| Crystal | Space group | Case | Theory | Remark | Result |
|---|---|---|---|---|---|
| LaSe2 | Immm | - | PET-MAD-S 1.6 (machine-learned potential) | - | mean atomic volume 29.7 Å³ per atom |
| MoCoGa | F-43m | nickel-on-cobalt substitution (Ni_Co), substitution level 1/8 | PBEsol | doubtful | substitution energy 0.51 eV |